{"compound": "Ir2HfIn", "space_group": "I4/mmm", "method": "DFT-r2SCAN", "net magnetic moment μ [μB/atom]": 0.0}
{"compound": "Sc2Hf3Ir3Cu2Sn2Sb3", "space_group": "Imm2", "method": "DFT-r2SCAN", "net magnetic moment μ [μB/atom]": 0.0}